First-principles data

* ordered Mg0.5Zn0.5O [#156]: DFT-PBEsol lattice parameter along the a axis 3.265 Å, lattice parameter c 5.123 Å
* CsBiF6, film with its surfaces parallel to the (11-20) planes, about 8 Å thick: DFT-PBEsol lattice parameter along the a axis 5.376 Å, unit cell dimension b 7.155 Å, ⟨dNN⟩ 2.140 Å, separation of the outermost nuclei along the surface normal 7.276 Å
* Al2AsN [Cm]: DFT-r2SCAN lattice parameter along the a axis 12.89 Å, unit cell dimension b 3.559 Å, lattice parameter c 6.118 Å
* Hf2TiS6 [#2]: r²SCAN+D3(BJ) lattice parameter along the a axis 3.557 Å, unit cell dimension b 5.803 Å, lattice parameter c 9.392 Å, mass density 5.210 g/cm³, ⟨dNN⟩ 2.474 Å, avg. distance from Ti to its 6 NNs 2.445 Å